Calculated properties

- wurtzite GaN in No. 186, substitutional boron on the gallium site paired with substitutional scandium on the gallium site (B_Ga–Sc_Ga), charge +1, spin 1/2, about Cs symmetry, nucleus: Ga with 4 N at 1.92 to 2.03 Å, 5.22 Å from the atom with the most spin, mean of 2 alike: DD-PBE0 on HSE06 geometries e²qQ/h for ⁶⁹Ga 21.2 MHz, ∫(ρ↑ − ρ↓) dV over the atom's Voronoi cell 0.000 electrons